compound; symmetry; system; method; average volume per atom [Å³/atom]
Si5C3Ge2; R3m; -0.5% biaxial strain in the (0001) plane; PET-MAD-S 1.6 (machine-learned potential); 13.8